Calculated properties

At the DFT-r2SCAN level, Zn substituting for Al (next to 2 Ir and 6 Rh) in IrRh5Al6 in C2/m (substituted fraction x = 1/18) shows a ΔE_sub of 0.92 eV.

At the DFT-PBEsol level, the ThPtAl (10-10) surface in P-62m (d_slab = 18.7 Å) shows a surface formation energy of 1.66 J m-2.

At the DFT-PBEsol level, Cu2Ti3CrS8 in R-3m (remark: not the ground state; doubtful) shows a spin polarization P close to the Fermi level of -6.59 %.

According to DFT-r2SCAN, NbW2Mo4 in Fmmm has a unit-cell edge length a of 3.172 angstrom, a b lattice parameter of 4.486 angstrom, a cell parameter along the c axis of 31.47 angstrom, a density ρ of 12.52 g/cm3, a mean nearest-neighbour (NN) spacing of 2.725 angstrom and a shortest nearest-neighbor distance of 2.715 angstrom.

According to DFT-PBEsol, a (010) surface slab of Sc3As2S (film thickness ~8 Å) has a unit-cell edge length a of 3.765 angstrom, a b lattice parameter of 11.30 angstrom, a mean nearest-neighbour (NN) spacing of 2.599 angstrom and a geometric thickness (center to center of the outermost atoms) of 5.611 angstrom.

According to DFT-PBEsol, Sc2CrC2 in C2/m (remark: without LO-TO splitting) has a highest Γ-point phonon frequency of 744 cm-1.

At the DFT (LDA) level, the (100) surface of Ti2RuB2 in P4/mbm (11.6 Å film) shows an E_vac − EF of 4.07 eV.

At the r2SCAN+SOC level, Zn substituting for Ga in PdNiCuGa in I-4m2 (substituted fraction x = 1/8) shows a DOS within ~0.4 eV of EF of 0.330 states/eV per atom.

According to AM05, Nb3Co2Cu in P4/mmm has a DOS within ~0.4 eV of EF of 1.054 states/eV per atom.

At the DFT-HSE06 level, chalcopyrite CdGeP2 in I-42d shows a formation energy per atom of -0.15 eV per atom. As measured, it has a formation enthalpy of -0.252 eV/atom.

According to DFT-HSE06, Br substituting for Se in CuAlSnSe4 in I-4 (substituted fraction x = 1/20) has a calculated largest energy gap near the Fermi level of 0.781 eV, a calculated E_gap (HOMO-LUMO) of 0.781 eV, a total spin moment per cell of 1 Bohr magnetons and a largest on-site spin moment of 0.202 Bohr magnetons. When undoped CuAlSnSe4 (tetragonal) is measured, the band gap is 1.9 eV.

According to DFT-PBEsol, YAlC in Cmcm has a volume of 16.0 Å³ per atom.

At the r2SCAN+D3(BJ) level, the RuP3 (0 0 1) surface in P-1 (d_slab = 10.9 Å) shows an E_vac − EF of 5.22 eV.

At the DFT-HSE06 level, the RuRh2Ga3 (1 0 1) surface in P4/mmm (d_slab = 8.5 Å) shows a calculated band gap of 0.00 eV.

According to DFT-PBEsol, the CrMo3C2N2 (11-20) surface in P3m1 (d_slab = 4.2 Å) has a surface formation energy of 3.23 J m-2.

According to DFT-PBEsol, Cd substituting for Al in HfRh4Zn2Al in P4/mmm (substituted fraction x = 1/4) has a ΔE_sub of 2.24 eV.

At the v2-sregTM level, the (001) surface of ZrIr2Si in Cmcm (10.3 Å film) shows a DOS within ~0.2 eV of EF of 0.631 states/eV per atom.

According to SevenNet-l3i5 (machine-learned potential), LaCoAl in P21/c has a volume of 20.8 Å³ per atom.

According to TASK, the (110) surface of Ba3ZnN2O in P4/mmm (14.4 Å film) has an ionization potential (IP) of 1.88 eV.

At the DFT-r2SCAN level, YHo2Cs3Se6 in C2/m (remark: not the ground state) shows an orientationally averaged effective hole mass (harmonic average) of 0.477 m_0 and a largest on-site spin moment of 3.884 Bohr magnetons.

At the DFT-HSE06 level, ScGaAlP3 in C222 shows an avg. distance from Sc to its 4 NNs of 2.538 angstrom.

According to r2SCAN+rVV10, the (010) surface of BaAgBiTe3 in P21/m (4.5 Å film) has an ionization potential (IP) of 4.91 eV.

At the DFT-HSE06 level, Ca7MgC16 in Fmmm shows an avg. distance from Ca to its 2 NNs of 2.500 angstrom.

At the DFT-PBEsol level, FeIr8 in I4/mmm shows a DOS within ~0.2 eV of EF of 0.928 states/eV per atom, a spin polarization P close to the Fermi level of 7.95 %, a Voigt–Reuss–Hill shear modulus of 227.0 GPa, an aggregate Young's modulus Y (VRH) of 561.3 GPa, an elastic tensor component C11 of 685.4 GPa and an elastic tensor component C12 of 143.9 GPa.

According to r2SCAN+SOC, TaNbMoP3 in Cm has a DOS within ~0.4 eV of EF of 0.373 states/eV per atom.

According to DFT-r2SCAN, the BaCa2Sn (0 0 1) surface in Cmcm (d_slab = 9.0 Å) has an E_vac − EF of 2.41 eV.

At the DFT-r2SCAN level, ScCr2AlO6 in R3 shows a unit-cell edge length a of 5.015 angstrom and a cell parameter along the c axis of 13.59 angstrom.

According to optPBE-vdW, a (100) surface slab of MoFePtNi (film thickness ~7 Å) has an E_vac − EF of 4.90 eV.

According to rVV10, CdMn2Br6 in P-31m has a Voigt–Reuss–Hill shear modulus of 10.61 GPa, an aggregate Young's modulus Y (VRH) of 27.70 GPa, an elastic tensor component C11 of 54.04 GPa, an elastic tensor component C12 of 21.33 GPa, an elastic tensor component C13 of 12.38 GPa and an elastic tensor component C33 of 28.33 GPa.

At the DFT-PBEsol level, KFeGaH6 in C2 shows an electron effective mass of 1.23 m_0.

At the DFT-PBEsol level, the HfCuSi2 (1 0 0) surface in P4/nmm (d_slab = 7.3 Å) shows a DOS within ~0.2 eV of EF of 0.576 states/eV per atom.

At the DFT-r2SCAN level, the BeCdSe2 (0 1 0) surface in Pna21 (d_slab = 11.9 Å) shows an EA of 3.48 eV.